First-principles data

With r2SCAN+rVV10, we obtain for BeCdSn2As2 (space group P63mc) a calculated band gap of 0.00 eV.
With DFT (PBEsol), we obtain for a (210) slab of TiW2Co (space group Fm-3m) a work function of 4.27 eV.